Computed values

Dy2CO (C2/c) / Meep, on r2SCAN / polarization extinction ratio (PER) of the wire grid at 193 nm 41.5 dB / wire-grid polarizer transmittance at 193 nm 27 %
β-Mn2GeO4 / Meep, on r2SCAN with the gap of HSE06 / polarization extinction ratio (PER) of the wire grid at 193 nm 16.3 dB / wire-grid polarizer transmittance at 193 nm 42 %
Ba2Zn2As3 (C2/m) / Meep, on r2SCAN with the gap of HSE06 / polarization extinction ratio (PER) of the wire grid at 193 nm 16.8 dB / wire-grid polarizer transmittance at 193 nm 29 %
Sr2N (R-3m) / Meep, on r2SCAN / polarization extinction ratio (PER) of the wire grid at 193 nm 9.3 dB / wire-grid polarizer transmittance at 193 nm 31 %
Ni6Si2B (P-62m), gap: HSE06, wavelength: 193, period: 100, width: 30, height: 150 / an index that was given by hand (remark: with an index that was given by hand) / polarization extinction ratio (PER) of the wire grid at 193 nm 14.6 dB / wire-grid polarizer transmittance at 193 nm 28 % / thin-film refractive index (n) at λ = 193 nm 1.22 / extinction coefficient k of the film at 193 nm 2.05
BaGa2SiS6 (P1) / Meep, on r2SCAN+rVV10 with the gap of HSE06 / polarization extinction ratio (PER) of the wire grid at 193 nm 34.4 dB / wire-grid polarizer transmittance at 193 nm 20 %
brannerite-type MgV2O6 / Meep, on r2SCAN+U with the gap of HSE06 / polarization extinction ratio (PER) of the wire grid at 193 nm 27.2 dB / wire-grid polarizer transmittance at 193 nm 32 %
TbSnTe (P4/nmm) / Meep, on r2SCAN / polarization extinction ratio (PER) of the wire grid at 193 nm 16.8 dB / wire-grid polarizer transmittance at 193 nm 30 %
Ti7Sn3H2 (Cmmm) / Meep, on r2SCAN / polarization extinction ratio (PER) of the wire grid at 193 nm 22.6 dB / wire-grid polarizer transmittance at 193 nm 30 %
La3O3Se (R-3), gap: G0W0, wavelength: 193, period: 100, width: 30, height: 150 / Meep, on r2SCAN+rVV10 with the gap of G0W0@r2SCAN / polarization extinction ratio (PER) of the wire grid at 193 nm 38.1 dB / wire-grid polarizer transmittance at 193 nm 25 %
YCu3Ru4O12 (Im-3) / Meep, on r2SCAN / polarization extinction ratio (PER) of the wire grid at 193 nm 28.9 dB / wire-grid polarizer transmittance at 193 nm 31 %
Sr3MgSi2O8 (C2/c) / Meep, on r2SCAN with the gap of HSE06 / polarization extinction ratio (PER) of the wire grid at 193 nm -0.1 dB / wire-grid polarizer transmittance at 193 nm 96 %